Zr migration along the Σ5 (310)[001] symmetric tilt grain boundary in fcc Cu | r²SCAN (remark: this method missed its lab check) | migration energy of the substitutional zirconium–copper vacancy complex along [001] 1.73 eV | migration energy of the substitutional zirconium–copper vacancy complex along [1-30] 2.09 eV | activation energy for migration of the Zr interstitial or interstitialcy along [1-30] 2.04 eV